DFT results

[PET-MAD-S 1.6 (machine-learned potential)] Nb2WMo8 (space group C2/m), (001) surface, 20.4 Å film: surface formation energy = 3.09 J/m^2
[DFT (PBEsol)] (010)-oriented monoclinic Cu2SiSe3 surface (space group Cc, #9), 17.4 Å slab: surface formation energy = 0.39 J/m^2
[DFT (PBEsol)] (100)-oriented tetragonal AgTi3 surface (space group P4/nmm, #129), 4.3 Å slab (remark: doubtful: the cell's symmetry or starting geometry may have kept it from a lower structure): surface formation energy = 1.95 J/m^2
[PET-OMat-S (machine-learned potential)] (11-20)-oriented δ-Ni2Al3 surface, 6.0 Å slab: surface formation energy = 1.63 J/m^2
[PBEsol+SOC] (100)-oriented orthorhombic CrCoAs2 surface (space group Pmn21, #31), 3.5 Å slab (remark: doubtful: it includes the strain energy of another functional's geometry): surface formation energy = 1.04 J/m^2
[r2SCAN meta-GGA] (010)-oriented orthorhombic Sc2Se3 surface (space group Fddd, #70), 8.0 Å slab: surface formation energy = 0.49 J/m^2
[DFT-LDA] IrGa2 (space group P-62m), (10-10) surface, 6.1 Å film (remark: doubtful: it includes the strain energy of another functional's geometry): surface formation energy = 1.73 J/m^2
[DFT-LDA] (010)-oriented orthorhombic Ga2Sc3N5 surface (space group Immm, #71), 4.4 Å slab (remark: doubtful: it includes the strain energy of another functional's geometry): surface formation energy = 1.18 J/m^2
[MACE-MPA-0 (machine-learned potential)] (100)-oriented tetragonal GaNiRuV surface (space group I-4m2, #119), 7.6 Å slab: surface formation energy = 2.01 J/m^2
[HSE06 hybrid DFT] NbGa (space group I41/amd), (110) surface, 7.7 Å film (remark: doubtful: it includes the strain energy of another functional's geometry): surface formation energy = 1.83 J/m^2
[PET-MAD-S 1.6 (machine-learned potential)] (110)-oriented tetragonal Zr4ScN5 surface (space group I4/m, #87), 20.3 Å slab: surface formation energy = 2.41 J/m^2
[DFT (PBEsol)] (110)-oriented cubic PdRhScMg surface (space group F-43m, #216), 8.9 Å slab: surface formation energy = 1.52 J/m^2
[PET-OMat-S (machine-learned potential)] (10-10)-oriented hexagonal Co3Ti surface (space group P63/mmc, #194), 10.9 Å slab: surface formation energy = 2.33 J/m^2
[HSE06 hybrid DFT] (001)-oriented tetragonal Li2O surface (space group P42/mnm, #136), 13.8 Å slab: surface formation energy = 1.24 J/m^2
[PET-MAD-S 1.6 (machine-learned potential)] (10-10)-oriented hexagonal Al3AuY3Ge2 surface (space group P-62m, #189), 6.0 Å slab: surface formation energy = 1.20 J/m^2
[HSE06 hybrid DFT] (010)-oriented monoclinic Sc6SbSe5 surface (space group C2/m, #12), 11.6 Å slab (remark: doubtful: it includes the strain energy of another functional's geometry): surface formation energy = 0.79 J/m^2
[PET-OMAD-S (machine-learned potential)] (110)-oriented monoclinic Zn4Ag2Ba3 surface (space group C2/m, #12), 8.6 Å slab: surface formation energy = 0.58 J/m^2
[r2SCAN meta-GGA] (110)-oriented tetragonal V5Sb4 surface (space group I4/m, #87), 6.9 Å slab: surface formation energy = 0.50 J/m^2
[SevenNet-l3i5 (machine-learned potential)] BaLaAu4 (space group I-4m2), (100) surface, 6.3 Å film (remark: doubtful: the cell's symmetry or starting geometry may have kept it from a lower structure): surface formation energy = 0.48 J/m^2
[PET-OMat-S (machine-learned potential)] Co2NiAl3 (space group P3m1), (11-20) surface, 4.0 Å film: surface formation energy = 1.64 J/m^2
[HSE06 hybrid DFT] (001)-oriented tetragonal Pb8Te surface (space group I4/mmm, #139), 7.5 Å slab (remark: doubtful: it includes the strain energy of another functional's geometry): surface formation energy = 0.34 J/m^2
[r²SCAN+D3(BJ)-ATM] (100)-oriented orthorhombic Zn4CdS3Te2 surface (space group Imm2, #44), 8.1 Å slab: surface formation energy = 0.43 J/m^2
[DFT-LDA] (001)-oriented tetragonal AgAu2 surface (space group I4/mmm, #139), 12.3 Å slab (remark: doubtful: it includes the strain energy of another functional's geometry): surface formation energy = 1.30 J/m^2
[MACE-MPA-0 (machine-learned potential)] (010)-oriented monoclinic TiCoScSi2 surface (space group C2/m, #12), 3.9 Å slab: surface formation energy = 1.95 J/m^2
[HSE06 hybrid DFT] (001)-oriented orthorhombic Ti2NiO5 surface (space group Cmcm, #63), 4.9 Å slab: surface formation energy = 1.37 J/m^2
[r2SCAN meta-GGA] (110)-oriented monoclinic Bi2In3Ba surface (space group C2/m, #12), 10.6 Å slab: surface formation energy = 0.35 J/m^2
[PET-OMAD-S (machine-learned potential)] (11-20)-oriented trigonal Nb2Na2Se3S surface (space group P3m1, #156), 3.5 Å slab: surface formation energy = 0.85 J/m^2
[optB88-vdW] Ta2WMo2 (space group Fmm2), (010) surface, 4.6 Å film (remark: doubtful: it includes the strain energy of another functional's geometry): surface formation energy = 2.85 J/m^2
[r²SCAN+SOC] (100)-oriented tetragonal Ni5Co4 surface (space group I4/mmm, #139), 7.4 Å slab: surface formation energy = 2.52 J/m^2
[r²SCAN+D3(BJ)-ATM] La3PdGe3 (space group Imm2), (100) surface, 10.6 Å film (remark: doubtful: it includes the strain energy of another functional's geometry): surface formation energy = 1.11 J/m^2
[r2SCAN meta-GGA] (11-20)-oriented rhombohedral In4CdAs4Se surface (space group R3m, #160), 6.5 Å slab: surface formation energy = 0.57 J/m^2
[HISS] LaRhNiP2 (space group P4/nmm), (100) surface, 12.2 Å film (remark: doubtful: it includes the strain energy of another functional's geometry): surface formation energy = 1.03 J/m^2